Calculated properties

* oxygen interstitial near the heterointerface of an amorphous SiO₂ film on amorphous InGaZnO₄, 6.2 Å into the amorphous SiO2 from interface 2, bonded to 1 O + 1 Si at charge 0: TASK (remark: one site in one model; shallow levels aren't counted) equilibrium charge state over the entire bandgap of amorphous InGaZnO₄ 0.00 e